compound & space group & system & method & remark & result & measured \\
\hline
zinc-blende InSb & F-43m & +2% uniaxial strain along [110] & PBE & - & calculated electronic band gap 0.00 eV & unstrained InSb (cubic, F-43m): band gap 0.18 eV (300 K) \\
tetragonal V2WCrN2 & P4mm, tetragonal & - & PET-OMat-S (machine-learned potential) & - & single-crystal elastic constant C44 101.8 GPa; VRH Poisson's ratio 0.300; polycrystalline longitudinal sound velocity 6.861 km/s; S-wave velocity of the polycrystalline material 3.669 km/s; Debye temperature Θ_D from the average sound velocity 556.6 K & - \\
trigonal LaBiAl2O6 & P-3m1, trigonal & - & revTPSS & - & formation energy per atom -2.51 eV per atom & - \\
tetragonal Ti2AgCu & P4mm, tetragonal & - & PET-OMat-S (machine-learned potential) & without LO-TO splitting & ω_max(Γ) 294 1/cm & - \\
tetragonal SrPbZr2O6 & I-42m, tetragonal & - & PBE0@PBE & - & calculated minimum direct band gap 5.590 eV & - \\
tetragonal Er4NiGe & P4/mcc, tetragonal & - & PBE & - & average volume per atom 24.2 Å³/atom & - \\
cubic ZrCoBi & F-43m, cubic & +3% biaxial strain in the (110) plane & PBE & - & average volume per atom 20.7 Å³/atom & - \\
Ti2GeSi3 & C222 & - & PBE & - & a-axis lattice constant 4.870 Å; cell length b 8.642 Å; c 8.375 Å; density ρ 4.760 g/cm3; mean nearest-neighbor separation 2.569 Å; minimum first-shell coordination distance d_min of Ge 2.575 Å & - \\